At the DFT-PBEsol level, the Au1 In2 La3 Mg3(101̄0) surface (P6̄2m, no. 189) (6.6 Å thin film) (remark: doubtful) shows a N(E) within ~0.2 eV of E_F of 1.346 states/eV per atom.